Ni$_4$HfMg$_3$ (110) surface (P4/mmm), 8.7 Å thick by HISS → density of states within about 0.2 eV of the Fermi level 0.377 states/eV per atom
YLa$_5$As$_6$ (010) surface (C2/m), 12.8 Å thick by DFT-PBEsol → surface energy 1.2 J/m2
Zn$_6$TiSc$_2$ (10$\bar{1}$0) surface (P6/mmm), 6.4 Å thick by DFT-r2SCAN → density of states within about 0.2 eV of the Fermi level 0.569 states/eV per atom, largest spin moment on one atom 1.369 μB
Fe2Pd6Ag (C2/m) by PET-OMat-S (machine-learned potential) → bulk modulus 141 GPa